r²SCAN+rVV10 run on hydroxylated monoclinic HfO2(-111) surface (2.3 terminal OH/nm², 2.3 bridging OH/nm²), surface Hf atom (bonded to 6 O, and to I of the adsorbate; 1.5 Å below the adsorbate-free surface's top heavy atom) beside the adsorbed product of the step O-HfI3* + H2O → O-HfI2(OH)* + HI (earlier: HfI4 binds at O-H and loses I as HI), coverage 0.76 per nm² (remark: the product may have lower forms) finished: distance from Hf to its nearest bonded O neighbour = 2.05 Å, longest Hf–O bond = 2.37 Å, Hf–I bond length to the adsorbate = 3.11 Å